Task: estimate the SevenNet-0 (machine-learned potential) result for In2Se in P63/mmc.
Answer: energy relative to the Pnnm phase -13.59 meV/atom

Q: What does BLYP give for PdSe2 in Fd-3m (remark: doubtful: it includes the strain energy of another functional's geometry)?
A: The energy relative to the Pnnm phase is -21.96 meV/atom.